Calculated properties

Task: estimate the SCAN+rVV10 result for the (101) surface of Ir4Cu (space group I4/m) (6.4 Å film) (remark: doubtful: it includes the strain energy of another functional's geometry).
Answer: surface energy 3.4 J/m²